First-principles data

| formula | symmetry | case | functional | ionization potential [eV] | measured |
|---|---|---|---|---|---|
| corundum-type diindium trioxide (0001) | R$\bar{3}$c | slab thickness = 4.9 Å | PBEsol+D3(BJ) | 5.79 | In2O3 (Ia-3): ionisation energy = 8.15 eV |
| β-Ga2O3 | C2/m | (100) surface, 6.1 Å film | PBE0@PBE | 8.80 | - |
| alpha-germanium (111) | - | hydrogen-terminated film, 6.5 Å thick | DFT-PBEsol | 4.61 | - |
| orthorhombic strontium difluoride (001) | - | slab thickness = 3.7 Å | DFT (LDA) | 8.44 | SrF2 (Fm-3m): ionisation energy = 10.96 eV (printed as work function, Fermi energy plus half the gap) |